{"compound": "ordered Ta0.6Nb0.4C", "space_group": "Immm", "system": "+0.75% equibiaxial strain in (010)", "method": "DFT-r2SCAN", "lattice constant a [Å]": 3.181, "lattice constant b [Å]": 4.464, "lattice constant c [Å]": 15.92, "density [g/cm³]": 11.59, "mean distance to the nearest neighbour [Å]": 2.232, "shortest distance from Nb to its first shell of neighbours [Å]": 2.232}
{"compound": "Y2Cu2Te", "space_group": "P-6m2", "method": "MS2", "density of states within about 0.2 eV of the Fermi level [states/eV per atom]": 0.603}